r²SCAN with HSE06 band edges predicts that the point defect Si_Be in Cu2BeSiS4 (I-42m, No. 121) (growth conditions giving the lowest defect formation energy) (remark: further charges may be stable) has a formation energy with Fermi level at valence band top (charge +2) of 0.26 eV, a formation energy with Fermi level at valence band top (charge +1) of 1.22 eV, a formation energy with Fermi level at valence band top (charge 0) of 2.52 eV, a formation energy with Fermi level at valence band top (charge -1) of 4.54 eV, a formation energy with Fermi level at valence band top (charge -2) of 6.54 eV and a formation energy with Fermi level at valence band top (charge -3) of 9.44 eV.